Calculated properties

With LAK on r2SCAN geometries, we obtain for a Ga atom (bonded to 4 O; 3.69 Å from the defect) at an O vacancy (charge 0; the missing O was bonded to 1 In, 1 Ga and 1 Zn; nearest metals Ga at 1.5 Å, Zn at 1.7 Å, In at 2.1 Å, Ga at 2.8 Å and Ga at 3.3 Å) in reduced-density amorphous InGaZnO₄ (ρ = 5.53 g cm⁻³) (remark: such values missed their lab check; a learned potential made the glass) a quadrupole coupling C_Q of ⁷¹Ga of -13.6 MHz.